DFT results

formula	space group	case	functional	remark	ΔHf [eV per atom]
orthorhombic ZrTiTa₂V₄Ge₄	Pmm2, orthorhombic	superlattice with a 1 + 1 repeat	r2SCAN	-	-0.57
Mg4NiPdAl2	P-6m2	3 + 3 superlattice	PBEsol	-	-0.36
orthorhombic CdPbAsP	I2₁2₁2₁, orthorhombic	superlattice with a 1 + 1 repeat	r2SCAN	-	-0.02
YGaSiGe	P4/mmm	2 + 2 superlattice	LDA	doubtful: it includes the strain energy of another functional's geometry	-0.46